| crystal | system | method | remark | energy change on moving the solute from a substitutional site in bulk RuAl to the segregation site [eV] |
|---|---|---|---|---|
| Cu substituting for Al at the Σ3 (111)[1-10] symmetric tilt grain boundary in CsCl-type RuAl | substituting on the most compressed Al site, one solute atom per 0.62 nm² | r²SCAN | not checked against measurements | -0.47 |